First-principles data

ωB97M-V//ωB97X-D3(BJ) gives gaseous Cu(NH2)(acac) (name: (acetylacetonato)(amido)copper) a change in the anion's energy on relaxing from the neutral's geometry of -0.66 eV.
ωB97M-V//ωB97X-D3(BJ) gives gaseous FeI2(CO)2 (name: dicarbonyldiiodoiron) (remark: a ground state's spin is unsure) a change in the anion's energy on relaxing from the neutral's geometry of -0.46 eV.
ωB97M-V//ωB97X-D3(BJ) predicts that gaseous CuCp2 (name: bis(cyclopentadienyl)copper) has a change in the anion's energy on relaxing from the neutral's geometry (the anion is rearranged) of -0.55 eV.
ωB97M-V//ωB97X-D3(BJ) predicts that gaseous Rh(CO)2 (name: dicarbonylrhodium) has a change in the anion's energy on relaxing from the neutral's geometry of -0.53 eV.
ωB97M-V//ωB97X-D3(BJ) gives gaseous TiI2 (name: titanium diiodide) (remark: a ground state's spin is unsure) a change in the anion's energy on relaxing from the neutral's geometry of -0.21 eV.
ωB97M-V//ωB97X-D3(BJ) gives gaseous CoCl2(SMe2) (name: dichloro(dimethyl sulfide)cobalt) a change in the anion's energy on relaxing from the neutral's geometry of -0.09 eV.